Computed values

monoclinic ordered InSe$_{0.625}$S$_{0.375}$ [Cm], atomically thin sheet, 2 monolayers by PBE+D3(BJ) → cleavage energy E$_{cl}$ 0.31 J/m2
triclinic Cd$_3$Br$_4$Cl$_2$ [P$\bar{1}$], atomically thin sheet, 2 monolayers by rev-vdW-DF2 → cleavage energy E$_{cl}$ 0.20 J/m2
Janus SnSSe [P3m1], sheet, 3 layers by DFT (LDA) → cleavage energy E$_{cl}$ 0.28 J/m2
WMoSe4 [Pmma], sheet, 1 layer by PBE+D3(BJ) → cleavage energy E$_{cl}$ 0.56 J/m2
rhombohedral TaSTe [R3m], atomically thin sheet, 2 monolayers by DFT (LDA) → cleavage energy E$_{cl}$ 0.28 J/m2
monoclinic ZrSnS$_2$Se$_2$ [Pm], atomically thin sheet, 2 monolayers by PET-OMAD-S+D3(BJ) (machine-learned potential) → cleavage energy E$_{cl}$ 0.62 J/m2
2H-stannic sulfide, atomically thin sheet, 2 monolayers by PBE+D3(BJ) → cleavage energy E$_{cl}$ 0.33 J/m2
hexagonal boron nitride [P$\bar{6}$m2], atomically thin sheet, 3 monolayers by r2SCAN+rVV10 → cleavage energy E$_{cl}$ 0.41 J/m2
monoclinic ordered In$_{0.75}$Ga$_{0.25}$Se$_{0.75}$S$_{0.25}$ [Pm], atomically thin sheet, 1 layer thick by PBE+D3(BJ) → cleavage energy E$_{cl}$ 0.30 J/m2
3R-WS2 [R3m], sheet, 1 layer by rev-vdW-DF2 → cleavage energy E$_{cl}$ 0.41 J/m2
monoclinic W$_2$MoS$_6$ [Cm], atomically thin sheet, 2 monolayers by PET-MAD-S 1.6+D3(BJ) (machine-learned potential) → cleavage energy E$_{cl}$ 0.52 J/m2
β-zirconium chloronitride, atomically thin sheet, 2 monolayers by r2SCAN+rVV10 → cleavage energy E$_{cl}$ 0.25 J/m2
Bi2Te3 [R-3m], sheet, 3 layers by PET-OMAD-S+D3(BJ) (machine-learned potential) → cleavage energy E$_{cl}$ 0.71 J/m2
2H-tantalum disulphide, atomically thin sheet, 2 monolayers by PBE+D3(BJ) → cleavage energy E$_{cl}$ 0.54 J/m2
trigonal ordered In$_{0.5}$Ga$_{0.5}$Se [P$\bar{3}$m1], atomically thin sheet, 1 layer thick by PET-OMat-S+D3(BJ) (machine-learned potential) → cleavage energy E$_{cl}$ 0.31 J/m2
monoclinic MoSeTe [Cm], atomically thin sheet, 2 monolayers by PET-OMat-S+D3(BJ) (machine-learned potential) → cleavage energy E$_{cl}$ 0.57 J/m2